DFT results

Formula	Symmetry	Functional	Remark	Result
rhombohedral ZrCaO3	R-3, no. 148	DFT (r2SCAN)	-	net moment 0.00 μB/atom
trigonal MgCl2 (0001)/trigonal Er2O2Se (0001), lattice match 3	-	r2SCAN+rVV10 with HSE06 band edges	4f levels left out	valence offset (film less substrate) -4.39 eV; conduction offset (film less substrate) -0.359 eV
cubic Ge (110)/orthorhombic Ca2SnO4 (101)	-	r2SCAN+rVV10 with HSE06 band edges	-	valence offset (film less substrate) 3.38 eV; conduction offset (film less substrate) -0.426 eV
Ni (001)/WO3 (−101) (monoclinic tungsten trioxide type)	-	r2SCAN+rVV10	-	spacing 1.46 Å
orthorhombic BePtHo	Pnma, no. 62	DFT (r2SCAN)	-	volume 17.0 Å³/atom
hexagonal Pd2Si (10-10)/cubic C (110) stack, lattice match 2	-	r2SCAN+rVV10	-	shortest distance across 1.97 Å
hexagonal AlN (10-10) contacted by β′-NbRu (111), lattice match 2	-	r2SCAN+rVV10 with HSE06 band edges	this method failed a lab check: a barrier's change between two metals on one substrate	electron barrier 2.74 eV; hole barrier 2.90 eV
tetragonal MgF2 (110)/tetragonal NiF2 (110)	-	r2SCAN+rVV10 with HSE06 band edges	-	valence offset (film less substrate) -2.07 eV; conduction offset (film less substrate) 1.57 eV
orthorhombic Cr3C2 (001)/trigonal MgO2H2 (0001) stack	-	r2SCAN+rVV10	-	shortest distance across 2.11 Å; interface dipole 2.87 eV
PdCoO2/Ge (110) interface	-	r2SCAN with HSE06 band edges	this method failed a lab check: a barrier's change between two nitrides or other such compounds on Si or Ge	electron barrier 0.394 eV; hole barrier 0.259 eV
hexagonal Si3N4 (10-10)/tetragonal CuAlS2 (101) stack	-	r2SCAN+rVV10	-	work of separation 1.37 J/m²; shortest distance across 1.73 Å; interface dipole -0.710 eV
cubic BaZrO3 (100) contacted by cubic RuAl (100)	-	r2SCAN+rVV10 with HSE06 band edges	this method failed a lab check: a barrier's change between two metals on one substrate	electron barrier 1.99 eV; hole barrier 2.69 eV
K0.5Na0.5SbO3/AgTaO3 interface, strained to KTaO3 (001)	-	a dielectric-dependent hybrid + SOC	-	hole barrier from the first layer into the second -0.901 eV; calculated first layer's gap 1.95 eV; calculated second layer's gap 3.23 eV
rhombohedral Al2O3 (0001)/cubic PbTe (111)	-	r2SCAN+rVV10 with HSE06 band edges	-	valence offset (film less substrate) -2.31 eV; conduction offset (film less substrate) 5.50 eV
rhombohedral SnInNi3	R-3m, no. 166	DFT (r2SCAN)	-	density 8.89 g/cm³; energy above competing phases 8 meV/atom; cohesive energy 4.11 eV/atom; states at Fermi level 0.43 per eV per atom
orthorhombic SrZrO3 (010)/monoclinic V2Se9 (110)	-	r2SCAN+rVV10 with HSE06 band edges	-	valence offset (film less substrate) -2.01 eV; conduction offset (film less substrate) 1.76 eV
RuO2 (110)–monolayer ZrS2 interface	-	r2SCAN+rVV10	-	unrelaxed work of separation 0.329 J/m²; spacing 2.41 Å; work function of the contact 5.52 eV; change of vacuum level on adding the sheet 0.0794 eV
P63mc AlN(11-20) on P-4m2 Ga2AsP(100) [zincblende (110)]	-	r2SCAN+rVV10 with HSE06 band edges	-	valence offset (film less substrate) -2.31 eV; conduction offset (film less substrate) 1.58 eV
NaCl-type NdSb (100)/cubic KCl (100) stack, lattice match 2	-	r2SCAN+rVV10	-	shortest distance across 3.12 Å; interface dipole 1.12 eV
rhombohedral LaAlO3 (10-11) contacted by rutile IrO2 (101), lattice match 3	-	r2SCAN+rVV10 with HSE06 band edges	this method failed a lab check: a barrier's change between two metals on one substrate	electron barrier 1.36 eV; hole barrier 3.88 eV
P63/mmc YSF(10-10) on F-43m SiGe(110)	-	r2SCAN+rVV10 with HSE06 band edges	-	valence offset (film less substrate) -2.23 eV; conduction offset (film less substrate) 0.291 eV
monoclinic Ta2TiY2PbO12	P21, no. 4	DFT (r2SCAN)	-	shear modulus 72 GPa; Young's modulus 187 GPa
cubic NaCl (110)/chalcopyrite AgGaTe2 (101)	-	r2SCAN+rVV10 with HSE06 band edges	-	valence offset (film less substrate) -3.01 eV; conduction offset (film less substrate) 2.61 eV
cubic PbS (100)/cubic ScF3 (100)	-	r2SCAN+rVV10 with HSE06 band edges	-	valence offset (film less substrate) 5.64 eV; conduction offset (film less substrate) -2.71 eV